Q: What does HSE06 band edges on the r2SCAN+rVV10 line-up give for an orthorhombic (Pca2_1) Hf0.5Zr0.5O2(001) ferroelectric capacitor with Ti-terminated TiN(111) electrodes at zero bias (8 cation planes thick, ordered alloy, rock-salt TiN strained to fit the film, abrupt single-domain model, polarization counted from cubic fluorite, with Ta in place of the metal of the electrode's first plane at its top interface, polarized away from the top interface) (remark: this method missed its lab check; the film became distorted at an interface)?
A: The Schottky barrier for electrons ΦBn (P away from the contact) is 1.40 eV, the φBn at the interface where P points from the film into the electrode is 0.81 eV, the hole SBH at the interface on the tail side of the polarization vector is 4.34 eV and the hole SBH at the interface on the head side of the polarization vector is 4.92 eV.